{"compound": "SbSe", "space_group": "Cmce", "method": "r2SCAN+rVV10", "shear modulus [GPa]": 17, "Young's modulus E [GPa]": 43}